Calculated properties

## In3Te2Se2 in R-3m
r²SCAN+rVV10 results
E_f: -0.50 eV atom⁻¹

## cation-ordered orthorhombic zinc titanium nitride
r²SCAN results
E_f: -1.06 eV atom⁻¹

## Y-Zr-Pd-Al compound Y2ZrPd3Al3 in No. 38
r²SCAN results
E_f: -0.85 eV atom⁻¹

## barium calcium titanium oxide BaCa3Ti4O12 in No. 107
r²SCANh results
E_f: -3.42 eV atom⁻¹

## ordered Bi2Te2.5S0.5 in No. 166
HSE06+D3 results
E_f: -0.29 eV atom⁻¹

## Ta-Ni-Rh compound TaNi2Rh in No. 38
r²SCAN+rVV10 results
E_f: -0.44 eV atom⁻¹

## ordered MgTe0.5S0.5 in No. 122
r²SCAN+rVV10 results
E_f: -1.31 eV atom⁻¹

## zinc blende aluminum arsenide in No. 216
GGA-PBEsol results
E_f: -0.44 eV atom⁻¹
experimental value: formation enthalpy = -116.3 kJ/mol (zincblende, 300 K)